According to DFT-r2SCAN, a neutral tellurium vacancy (next to 4 Bi and 2 In) in InBi3Te4 (No. 139) (40-atom cell) has an average outward displacement of the defect's nearest neighbors of -0.745 angstrom and a maximum host-atom displacement of 1.087 angstrom.
At the DFT-r2SCAN level, a neutral P vacancy (site 2 of 4) in MnCoP6 (C2/m) (32-atom cell) shows an average outward displacement of the defect's nearest neighbors of 0.099 angstrom and a maximum host-atom displacement of 0.549 angstrom.
At the r²SCAN+D3(BJ) level, neutral germanium on the selenium site (site 1 of 7) in Sn2Ge2SSe7 (No. 156) (36-atom cell) shows an average outward displacement of the defect's nearest neighbors of 0.082 angstrom and a maximum host-atom displacement of 0.617 angstrom.
At the DFT-r2SCAN level, a neutral sulfur vacancy (site 6 of 6) in Zn7S6Se (No. 160) (42-atom cell) shows an average outward displacement of the defect's nearest neighbors of -0.256 angstrom and a maximum host-atom displacement of 0.521 angstrom.
At the DFT-r2SCAN level, a neutral La vacancy (next to 1 Pt, 3 S and 2 Se) in La4PtSeS2 (P2/m) (32-atom cell) shows an average outward displacement of the defect's nearest neighbors of 0.066 angstrom and a maximum host-atom displacement of 0.170 angstrom.
According to DFT-r2SCAN, a neutral Ir vacancy in SrCaIr2Si2 (P4mm) (24-atom cell) has an average outward displacement of the defect's nearest neighbors of -0.189 angstrom and a maximum host-atom displacement of 0.233 angstrom.
According to DFT-r2SCAN, a neutral magnesium vacancy (9-fold site) in Mg8Pd2Sn3 (No. 65) (26-atom cell) has an average outward displacement of the defect's nearest neighbors of -0.259 angstrom and a maximum host-atom displacement of 2.064 angstrom.
According to DFT-r2SCAN, a neutral Sn vacancy in LiScPdSn (F-43m) (32-atom cell) has an average outward displacement of the defect's nearest neighbors of -0.110 angstrom and a maximum host-atom displacement of 0.262 angstrom.